We ran r2SCAN on an extra Co atom in organosilicate glass (SiCOH) with two methyl groups to three Si (charge +2, mean over cells' lowest sites) (remark: this method missed its lab check; the glass is a bond-switching model) and found that its first-neighbour distance of the Co atom is 2.03 Å.
When a single Co impurity atom in fluorosilicate glass (FSG) (SiOF) with 7% F (defect charge +2, energetically preferred site of each cell, arithmetic mean over cells) is calculated with r2SCAN (remark: this method missed its lab check; the glass is a bond-switching model), the first-neighbour distance of the Co atom is 2.00 Å.